Computed values

Compound; Case; Method; Remark; Formation energy from bulk wurtzite (P63mc) and free H2O molecules at 0 K [meV per cation]
freestanding (10-10)-oriented film of wurtzite ZnO (P63mc, 6 cation layers thick); double-sided adsorption, 3 H2O per side per (2×1) cell of 34 Å²; LDA on r²SCAN+rVV10 geometries; not checked against measurements; -170.0
freestanding (10-10)-oriented film of wurtzite GaN (P63mc, 6 cation layers thick); double-sided adsorption, 1 H2O per side per (2×1) cell of 33 Å²; one-shot HSE06 on r²SCAN+rVV10 orbitals and geometries; not checked against measurements; 111.9